First-principles data

Within HISS, cubic PtK2 (311) (Fm-3m) (d_slab = 11.3 Å) (remark: doubtful: it includes the strain energy of another functional's geometry) is found to have a surface energy per unit area of 0.38 J m⁻².
Ir4Al2InSn3 (Pm) was studied in HISS, where its DOS within ~0.4 eV of EF equals 0.233 states/eV per atom and its E_mix (ref. Ir4In3Sn3 and Ir4Al3Sn3, both P2/m) equals -5.215 meV per atom.
The (101) surface of Ca4InSb (P4/mmm) (12.9 Å film) was studied in HSE06, where its theoretical E_gap equals 0.28 eV.
cubic PtSbTe (P2_13) was studied in rMS-RPBEl, where its theoretical E_gap equals 0.00 eV.
Within HSE06, monoclinic Ga3InN2As2 (Pm) is found to have a DOS within ~0.4 eV of EF of 0.065 states/eV per atom.
cubic AlPtMnTi (110) (F-43m) (d_slab = 8.5 Å) was studied in TASK (remark: doubtful), where its net magnetic moment μ equals 1.00 μ_B/atom.
tetragonal ScRbO2 (I-42d) was studied in HLE17, where its theoretical largest eigenvalue gap in the neighborhood of the Fermi level equals 5.111 eV and its theoretical energy gap between occupied and unoccupied states equals 5.111 eV.
Within r2SCAN+rVV10+SOC, the (110) surface of Pd4AuZn5 (P4/mmm) (8.1 Å film) (remark: doubtful) is found to have a DOS within ~0.2 eV of EF of 0.406 states/eV per atom.
triclinic Mo2K2O7 (P-1) was studied in HSE06, where its theoretical largest eigenvalue gap in the neighborhood of the Fermi level equals 5.067 eV and its theoretical energy gap between occupied and unoccupied states equals 5.067 eV.
tetragonal Al8Rh (100) (I4/mmm) (d_slab = 4.2 Å) was studied in WC, where its WF equals 4.01 eV.
Cd incorporated on the Al sublattice in gamma AlTi (1/16 substitution) was studied in r²SCAN (remark: doubtful), where its substitutional energy equals 1.06 eV.
As substituting for Se (next to 4 Cu) in Cu4TeSe5 (Pmmn) (1 in 20) was studied in PBEsol, where its DOS within ~0.4 eV of EF equals 0.540 states/eV per atom.
A neutral Si vacancy (next to 3 C) in Si5C2Sn3 (Cm) (30-atom cell) was studied in MS-B86bl, where its DOS within ~0.4 eV of EF equals 0.239 states/eV per atom.
hexagonal GaAu2Y3Mg3 (P-62m) was studied in MACE-MPA-0 (machine-learned potential), where its volume per atom equals 23.1 Å³/atom.
Within r²SCAN, In substituting for Pb in Hf5CuPb3 (P63/mcm) (1 in 12) is found to have a substitutional energy of -0.14 eV.
Within optB88-vdW, a neutral Sb vacancy defect in monoclinic LaSr2SbO6 (P2_1/c) (pure-element reservoirs, 40-atom supercell) (remark: doubtful: it includes the strain energy of another functional's geometry) is found to have a formation energy of 11.24 eV.
Within rSCAN, a sheet of Ca2In2S5 (P-3m1) (1 layer) is found to have an electron effective mass of 0.22 m_e.
The (110) surface of TaWN2 (Cmc21) (12.2 Å film) was studied in PET-OMAD-S (machine-learned potential), where its surface energy per unit area equals 2.46 J m⁻².
Within r²SCAN, Cl incorporated on the Po sublattice in tetragonal CuFr5O2Po (P4/mmm) (1/4 substitution) is found to have an a of 6.127 angstrom, a lattice constant c of 9.682 angstrom, an average bond length at the dopant site (12 nearest neighbors) of 4.136 angstrom and a relative change in volume per atom of -1.119 %.
Within HISS, arsenopyrite-type FeAsSe (010) (d_slab = 5.8 Å) is found to have an electron affinity χ of 4.28 eV.
Sr substituting for Rb in RbK2IrH6 (Fm-3m) (1 in 4) was studied in r²SCAN, where its a equals 8.471 angstrom, its average bond length at the dopant site (6 nearest neighbors) equals 2.524 angstrom and its relative change in volume per atom equals -0.982 %.
A (110)-oriented slab of AgAuMg2 (approx. thickness 9 Å, Cu instead of the outermost Ag) was studied in HSEsol, where its theoretical E_gap equals 0.00 eV.
Within LDA, tetragonal AuAsO4 (100) (I-4) (d_slab = 12.1 Å) is found to have an ionisation energy of 8.06 eV.
Within mBEEF, the (10-10) surface of CaPt2In (P63/mmc) (3.9 Å film) (remark: doubtful: it includes the strain energy of another functional's geometry) is found to have a surface energy per unit area of 1.21 J m⁻².